Calculated properties

Crystal & Space group & System & Method & Remark & Result \\
\hline
non-crystalline In–Ga–Zn oxide with [In]:[Ga]:[Zn] = 5:1:6 & - & In atom (bonded to 5 O; 3.56 Å from the defect) at an O vacancy holding one H (charge -1; as H on metal; the missing O was bonded to 2 In and 1 Ga; nearest metals Ga at 1.6 Å, In at 1.7 Å, In at 2.4 Å, Zn at 3.3 Å and Zn at 3.7 Å) & r2SCAN meta-GGA & not checked against measurements; a learned potential made the glass; it may ionize in a larger cell; metals trap two of the electrons, and in HSE06 such forms are almost never as stable as charge +1; without the cell's charged background, about 0.2 eV higher per unit of positive charge; with the core hole its sign may differ & initial-state In 1s binding-energy shift (relative to its element's mean in the defect-free film) -0.07 eV; initial-state In 1s binding-energy shift (relative to the same atom without the defect) -0.01 eV \\
hydroxylated Al2O3(0001) of the α phase, with 5.1 terminal and 5.1 bridging OH groups per nm² & - & reaction O-H* + MgCp2 → O-Mg(C5H5)* + CpH (first ligand exchange), in-plane supercell area of 1.37 nm² & r2SCAN+rVV10 & this method missed its lab check on barriers; other bonds change too; the path ends above the lowest product, and the step's own rise may be far lower & overall barrier (largest rise from any state to a later one, desorption included) 0.83 eV \\
amorphous Ga-Zn-O with Ga:Zn = 5:1 & - & O atom (neighbours Ga at 1.82 Å (which has 4 O), Ga at 1.89 Å (5 O), Ga at 1.94 Å (5 O); 3.33 Å from the defect) at interstitial H (charge -1; as H on metal; nearest metals Zn at 1.7 Å, Ga at 1.7 Å, Ga at 2.6 Å, Ga at 2.6 Å and Ga at 3.3 Å) & LAK on r2SCAN geometries & such values missed their lab check; a learned potential made the glass; usually not the lowest form at this charge & quadrupole coupling C_Q of ¹⁷O 4.24 MHz; field-gradient asymmetry η 0.46 \\
rutile O2Ti & P4_2/mnm, no. 136 & Tc_Ti, spin state with total moment 2 μB for defect charge +1 and 3 μB for defect charge 0 & HISS + one-dimensional multiphonon theory with HSE06 coupling & the carrier changes its orbital on the way; depends on the cell's size; other routes probably dominate; such values missed their lab check badly, and real capture can be far faster & direct multiphonon capture cross-section at 300 K (electron capture at charge +1) 2.2e-22 cm² \\
amorphous InGaZnO4 with 6.9 OH per nm² & - & band of the bend of OH bonded to two Zn (the lower in wavenumber of 2 such; one mode per cell) at the reacting site before the step O-SiH3* + H2O → O-SiH2(OH)* + H2 (earlier: SiH3(NiPr2) binds at O-H and loses NiPr2 as HNiPr2), 1.2 nm² cell & r2SCAN+rVV10 & such values missed their lab check in r2SCAN+rVV10; one small patch, and a learned potential made the glass & harmonic wavenumber 680 cm-1; harmonic wavenumber with D in place of H 500 cm-1 \\
amorphous In-Ga-Zn oxide (In:Ga:Zn = 2:3:1) & - & Ga atom (bonded to 4 O; 3.10 Å from the defect) at interstitial H (charge +1; as a hydroxyl; nearest metals Ga at 2.5 Å, In at 2.7 Å, In at 2.9 Å, Zn at 3.1 Å and Ga at 3.1 Å) & r2SCAN meta-GGA & not checked against measurements; a learned potential made the glass; without the cell's charged background, about 0.2 eV higher per unit of positive charge; with the core hole its sign may differ & initial-state Ga 1s binding-energy shift (relative to its element's mean in the defect-free film) 0.22 eV; initial-state Ga 1s binding-energy shift (relative to the same atom without the defect) 0.20 eV \\
Σ3 (112)[1-10] symmetric tilt grain boundary in fluorite CoSi2 with W at the Co site & - & GB solute coverage = 2.89 atoms nm⁻² & LAK + Landauer transport & the same calculation in r2SCAN missed its lab check on pure metals' clean boundaries; the solute changed the boundary's structure; may not be converged & specific resistance added to the clean boundary's 1.08 fΩ m²; specific resistance 2.89 fΩ m²; mean electron reflection probability 70.0 %; Landauer conductance per area 0.2423 ×10¹⁵ S/m² \\
O vacancy occupied by a single H atom in amorphous In-Al-Zn-O (In:Al:Zn = 3:1:2) & - & mean of the values at the individual sites & HSE06 (relaxed in HSE06) + transition-state theory with r2SCAN prefactors & a learned potential made the glass; not checked against measurements; in r2SCAN it would probably ionise first at some sites & log10 of the lowest-barrier hop's rate per second (charge +1, H moves among the metals, at 100 °C) -5.0; log10 of the lowest-barrier hop's rate per second (charge +1, H moves among the metals, at 250 °C) 0.3; log10 of the lowest-barrier hop's rate per second (charge +1, H moves among the metals, at 400 °C) 3.2 \\
cubic (zinc-blende) ZnS(110) with H2S adsorbed two-thirds molecularly and one-third dissociatively as SH and H, at one molecule per surface Zn site & - & band of the S-H stretch of hydrogen-bonded SH2 bonded to Zn (the lower in wavenumber of 2 such; one mode per cell) at the reacting site after the step S-H* + MoO2Cl2 → S-MoO2Cl* + HCl, in-plane cell area of 1.2 nm² & DFT (PBEsol) & not checked against measurements; the product may have lower forms; rough, from few k-points & infrared intensity (per cell, summed over both in-plane directions) 320 km/mol \\
W(110) (clean surface) & - & S atom (bonded to H and C, and to 2 W of the surface) of intact adsorbed BuSH, surface coverage 0.88 nm⁻² & r2SCAN ΔSCF on r2SCAN+rVV10 geometries & not checked against measurements; at best metastable, as a reacted form is lower & core-level S 2p3/2 binding-energy shift (relative to S bonded to H and C in gaseous BuSH, after adding the adsorbate-free surface's work function) -0.04 eV; initial-state part of the S 2p3/2 shift (relative to S bonded to H and C in gaseous BuSH, after adding the adsorbate-free surface's work function) 3.19 eV; final-state (screening) part of the S 2p3/2 shift (relative to S bonded to H and C in gaseous BuSH, after adding the adsorbate-free surface's work function) -3.23 eV \\
TaB2 & P6/mmm & interstitial Mg & PBEsol on r2SCAN geometries & not checked against measurements; it pushes an atom of B off its site & solution energy (against bulk Mg) 9.93 eV \\
transition state of the gas-phase abstraction Rh(MeCp)(chd) + CH3 → Rh(cyclo[CH2CHCHCHCHCH])(MeCp) + CH4 & - & doublet path; chd: 1,3-cyclohexadiene & ωB97X-D3(BJ) & - & magnitude of the imaginary frequency 1446 cm-1; total Hirshfeld charge on the first reactant's atoms 0.04 e; net spin population on the first reactant's atoms 0.43 \\
post-reaction complex of the ligand exchange AlH2Cl + SiH4 → AlH3 + SiH3Cl in the gas phase & - & 2S+1 = 1 & PW6B95-D3(BJ)//ωB97X-D3(BJ) & not checked against measurements & enthalpy at 298 K relative to the separated reactants 41.9 kJ/mol \\
CO-for-S substitution in a free-standing octahedral (1T) SnS2 monolayer & - & - & HSE06 hybrid DFT & such sites, shapes and spins missed their lab check & net spin moment (charge +2) 0.0 μB; net spin moment (charge +1) 1 μB; net spin moment (charge 0) 0.0 μB; net spin moment (charge -1) 1 μB; net spin moment (charge -2) 0.0 μB \\
cubic AlRh & Pm-3m, no. 221 & Zn dissolved, chemical potentials bounded by the elemental phases or spontaneous vacancy formation, competing compounds not considered & r2SCAN meta-GGA & this method missed its lab check & equilibrium activation energy of diffusion by Al vacancies, from its most stable site (Rh-rich) 2.25 eV; equilibrium activation energy of diffusion by Al vacancies, from its most stable site (Al-rich) 4.04 eV \\
Al2O3-covered, cation-terminated In0.5Ga0.5As(001) & - & O atom (bonded to 1 Si at 1.70 Å, 1 Al at 1.88 Å and 1 In at 2.36 Å; bonded to the added Si; 0.4 Å into the amorphous Al2O3 from the interface) at a Ga dangling bond (backed by two As and one O) with Si in place of the Ga (charge 0; 0.2 Å into the In0.5Ga0.5As from the interface) in a stack & r2SCAN ΔSCF on HSE06 geometries & atoms' shifts narrowly missed their lab check; one small model of the interface; the alloy is an ordered stand-in & core-level O 1s binding-energy shift (relative to the same atom without the defect) 0.57 eV \\
wurtzite AlN & P6_3mc, no. 186 & (Hf_Al + N_i) complex, charge +1, spin 1/2, about C1 symmetry, nucleus: Al with 4 N at 1.80 to 1.86 Å, 1.8 Å from the atom with the most spin & HSE06 hybrid DFT & the isotropic part lacks core polarization & isotropic ²⁷Al hyperfine coupling a -6.96 MHz; axial ²⁷Al hyperfine coupling b (A∥ = a + 2b) 2.02 MHz \\
wurtzite GaN with As on 2.08% of the anion sites & - & stress-free, Ga48N47As cell, uniform polarization reversal through the layered hexagonal structure & r2SCAN meta-GGA & the same calculation in r2SCAN+rVV10 missed its lab check; real films switch at far lower fields & intrinsic coercive field from the path's steepest slope (forward) 37.1 MV/cm; intrinsic coercive field from the path's steepest slope (backward) 37.2 MV/cm \\
inward S transport at the ε-TaN(10-11) surface terminated by N & - & sulfur at 1.2 atoms/nm², surface-to-subsurface, from the lowest-energy surface site to the lowest-energy site 2.15–4.3 Å deep & rev-vdW-DF2 + harmonic transition-state theory & not checked against measurements; rough, as the saddle is mainly a motion of other atoms; the saddle leads to a state with a displaced host atom & log10 of the rate constant in s⁻¹ (200 °C) -94.0; log10 of the rate constant in s⁻¹ (300 °C) -75.5; log10 of the rate constant in s⁻¹ (400 °C) -62.5 \\
orthorhombic CN4Si2 & Aea2, no. 41 & Al_i & HSE06 hybrid DFT & a lower state may be missing; a charge may not be stable; the carriers may be the host's own; the host's gap may be too narrow; this method missed its lab check & transition level below conduction band (-3/-4) 0.10 eV \\
aqueous Si-O scission with H3PO4 as the etching species (Si(OSiH3)F2-OSiH3 cluster for SiO2) & - & 2 additional explicit H₂O, etchant at 1 mol L⁻¹, alternative pathway (associative) rather than the lowest found & ωB97M-V/C-PCM//B3LYP-D4 & this method missed its lab check & Gibbs energy barrier at 25 °C (largest rise from the reactants or any minimum reached first) 76.0 kJ/mol \\
non-crystalline In–Ga–Zn oxide with [In]:[Ga]:[Zn] = 1:2:1 & - & O atom (neighbours Ga at 1.85 Å (which has 4 O), Ga at 1.86 Å (4 O), Zn at 2.00 Å (4 O); 3.36 Å from the defect) at an O vacancy (charge +2; the missing O was bonded to 2 Ga and 1 Zn; nearest metals Zn at 2.1 Å, Ga at 2.3 Å, Ga at 2.9 Å, Ga at 3.0 Å and Zn at 3.7 Å) & r2SCAN ΔSCF & not checked against measurements; a learned potential made the glass; without the cell's charged background, about 0.2 eV higher per unit of positive charge & core-level O 1s binding-energy shift (relative to its element's mean in the defect-free film) 0.14 eV \\
rutile GeO2 & P42/mnm & Cr migration by the interstitial mechanism, path: the lowest for long-range travel along one line, charge +3 & r2SCAN meta-GGA & a rival form or path lies close; the supercell may bias an open shell's anisotropy; not checked against measurements & slope of the migration barrier with tensile biaxial strain in the (001) plane 121 meV/%; slope of the migration barrier with tensile strain under uniaxial stress along [100] (minimum over orientations) -103 meV/%; slope of the migration barrier with tensile strain under uniaxial stress along [100] (maximum over orientations) 167 meV/% \\
H2* dissociation to 2 H* on Al3Ta(110) (Al-terminated, 15.8 Ta/nm² precoverage) & - & in-plane cell area 1.4 nm² & rev-vdW-DF2 & not checked against measurements; an adsorbed state may be short-lived; it may split as it lands & reaction energy (each species adsorbed separately) -1.82 eV \\
hexacoordinate site on the (100) face of ScF3 & - & ligand transfer F* + HCl → Cl* + HF, which hands Cl to a top Sc atom (originally bonded to 6 F), surface area of 1.62 nm² per cell & RPBE//r2SCAN+rVV10 & r2SCAN+rVV10 missed its lab check on barriers; a barrierless path may exist; a higher saddle may lie on the way; a lower path may exist & activation barrier (from the adsorbed state) 0.05 eV; transition-state energy (relative to the separated reactants) 0.25 eV; reverse barrier (from the adsorbed products) 0.72 eV \\
interstitial C near the interface of SiO2 on 4H-SiC(1-100) & - & 1.0 Å into the amorphous SiO2 from interface 1, bonded to 1 C + 1 O at charge +2, bonded to 1 O at charge -2, Fermi level at the VBM of 4H-SiC, against graphite & r2SCAN meta-GGA & one site in one model; includes a wider rearrangement of the stack; its rebonding leaves an atom further out short of a bond; not checked against measurements & formation energy (charge +1) -0.27 eV; formation energy (charge 0) 0.88 eV; formation energy (charge -1) 3.21 eV; formation energy (charge -2) 6.21 eV \\
Zr at the Rh(111)/β-Si3N4(0001) coincidence interface & - & 1 solute per 1.56 nm², 25:3 surface unit cell match, twist angle 30°, Si3N4 strain 2% and 2% & RPBE & not checked against measurements; an idealized interface, with no sites tried inside the Si3N4 & segregation energy from a substitutional site in bulk Rh (negative if bound) (most stable site) -0.97 eV \\
As2Se3 (amorphous) & - & reaction Se-Se + HF → Se-F + H-Se of one molecule with one Se-Se bond, at one 2.35 Å bond picked for a low transition state, for a low product and as typical, with the attacked Se bonded to 1 Se and 1 As, and the leaving Se to 1 Se and 1 As at an angle of 101° to the bond & PBE0-D3(BJ) on r2SCAN+rVV10 geometries & a learned potential made the glass; the highest of 2 saddles; the attacked bond doesn't fully break & calculated gap of the cell at Γ (at the transition state) 2.41 eV \\
GaN & P6_3mc, no. 186 & ordered substitutional alloy with Sc occupying 1/8 of the Ga sites, wurtzite phase, neutral Ga7ScN8 cell with P3m1 symmetry, under uniaxial tensile stress in the [0001] direction & r2SCAN meta-GGA & - & true tensile stress (at 12.9% tensile strain) 30.0 GPa; true tensile stress (at 13.3% tensile strain) 30.1 GPa; true tensile stress (at 15% tensile strain) 29.3 GPa \\
gas-phase abstraction Mo((CH3)3CN)2Cl2 + SiH3 → Mo((CH3)3CN)2Cl + SiH3Cl & - & - & ωB97M-V//ωB97X-D3(BJ) & this method missed its lab check on activation energies & activation enthalpy at 298 K (from separated reactants, doublet path) -46.2 kJ/mol \\
(111)-oriented SrZrO3/BaZrO3 perovskite superlattice & - & repeat unit of 2 + 2 cation layers, cell fully relaxed in P-1, pseudocubic a, b, c from shortest to longest & DFT (PBEsol) & the same calculation in PBEsol on the r2SCAN+rVV10 structure missed its lab check; its symmetry isn't settled & optical permittivity along a 4.80; optical permittivity along b 4.82; optical permittivity along c 4.83 \\
a-SiO2 with 2.1 OSiMe3/nm² and 2.1 OH/nm² & - & surface C atom (bonded to 3 H, and to O of the adsorbate; level with the adsorbate-free surface's top heavy atom) beside reacted O3 (turned into CH3O3 (with CH3 from the slab, on Si)), surface coverage 0.69 nm⁻² & r2SCAN+rVV10 & one small patch, and a learned potential made the glass; the surface is metastable, as it has a lower form; other products may be lower & bond length C-H 1.09 Å; bond length C-O (to the adsorbate) 1.43 Å \\